DFT results

Crystal	Case	Theory	Mean distance from O to 3 W neighbours (for the defect's O) [Å]	Mean distance from Cl to 3 W neighbours (for the defect's Cl) [Å]
2H-tungsten diselenide	substitutional O impurity at the Se site paired with a substitutional Cl impurity at the Se site, 2H, expt. lattice, q = +1, defect point group C_3v	PBEsol	2.057	2.475